1. monoclinic ZnCd2C3N6 [C2/m], +2% (010) biaxial strain, out-of-plane dimension fixed: hybrid DFT (HSE06) calculated Eg (direct) 3.596 eV
2. cubic LiScRhAs [F-43m]: MS2 E_form -0.83 eV per atom
3. monoclinic SnSb2O6 [C2/c]: HISS+SOC calculated Eg (direct) 1.240 eV, hole effective mass mh* harmonically averaged over directions 1.088 m_e
4. rhombohedral La2CoNiO6 [R-3]: BLYP N(E) within ~0.4 eV of EF 0.533 states/eV per atom, spin polarisation near the Fermi level -51.73 %, largest atomic spin magnetic moment 1.136 μB
5. rhombohedral Al4C3 [R-3m], +2% uniaxial strain along [11-20]: evGW0@r2SCAN calculated Eg (direct) 2.850 eV
6. monoclinic Cd2Sn2P3Sb [C2], +4.5% (010) biaxial strain, out-of-plane dimension fixed: PET-OMat-S (machine-learned potential) (remark: without LO-TO splitting) highest Γ-point phonon frequency 267 cm-1
7. tetragonal Cs2CaMgAs2 [P-4m2]: PET-MAD-S 1.6 (machine-learned potential) bulk modulus B0 23 GPa
8. monoclinic AlVO4 [P2/c]: r2SCAN+D3(BJ)-ATM (remark: doubtful) hole effective mass mh* harmonically averaged over directions 1.044 m_e
9. tetragonal HfZrTa2Ge2 [I4mm]: hybrid DFT (HSE06) atomic volume 18.4 Å³/atom
10. OsPt5 [Cmmm]: mBEEF E_form 0.08 eV per atom
11. HfTi2SiC4 [P3m1], +0.8% biaxial strain in the (0001) plane: r2SCAN+D3(BJ)-ATM wavenumber of the lowest-lying optical phonon at the Brillouin zone centre (negative if imaginary) 80.67 cm-1
12. tetragonal Al2PSb [P-4m2], under biaxial strain of +1% in the (110) plane: B3LYP calculated Eg (direct) 1.859 eV